Compound & Symmetry & Case & Functional & Remark & Result \\
\hline
AgInTeS & No. 24 & - & r2SCAN+rVV10 & - & net spin moment 0.00 Bohr magnetons per atom \\
Si & P42/ncm & - & DFT (r2SCAN) & - & net spin moment 0.00 Bohr magnetons per atom \\
Sr$_5$Nb$_2$O$_{10}$ & No. 5 & $\mathrm{O_{i}}$ & DFT (r2SCAN) & - & single-atom oxygen binding energy in the host 0.59 eV; relaxation volume of one O interstitial 3.5 Å³; change in total magnetic moment of the cell on adding one O atom 0.00 μ_B \\
Gd$_{16}$MnSi$_7$O$_{40}$ & No. 1 & - & DFT (r2SCAN) & the magnetic order is undecided & net spin moment 0.48 Bohr magnetons per atom \\
La14Bi4O12S15 & C2/m & - & r2SCAN+rVV10 & - & density ρ 5.72 g/cc; decomposition energy (negative if stable) 35 meV/atom; atomization energy per atom 6.00 eV/atom \\
Ac$_5$Si$_4$ & No. 62 & - & DFT (r2SCAN) & - & area-averaged γ of the equilibrium crystal shape (ECS) 0.83 J/m^2; percentage area of the main crystallographic form in the equilibrium habit 21 %; particle flatness (Wulff model) 1.07; elongation of the equilibrium crystal shape 1.06; ΔE$_f$ (5 nm particle) -0.431 eV/atom \\
Li$_3$FeAl$_2$O$_6$ & No. 33 & - & r2SCAN+U & - & net spin moment 0.00 Bohr magnetons per atom \\
K$_4$SnS$_4$ & No. 4 & no spin & r2SCAN+rVV10 & - & density ρ 2.55 g/cc; atomization energy per atom 3.40 eV/atom \\
V$_{14}$Si$_5$O$_{24}$ & No. 164 & - & DFT (r2SCAN) & - & theoretical minimum direct band gap 1.23 eV \\
IrOsSbTeSeS & No. 29 & - & r2SCAN+rVV10 & - & V/N 19.2 Å3/atom \\
Ca$_3$SiO$_4$(O$_2$) & No. 15 & - & r2SCAN+rVV10 & - & theoretical band-gap energy 4.61 eV \\
ZrTa2C & Cmmm & (100) surface & DFT (r2SCAN) & - & surface energy σ 2.30 J/m^2 \\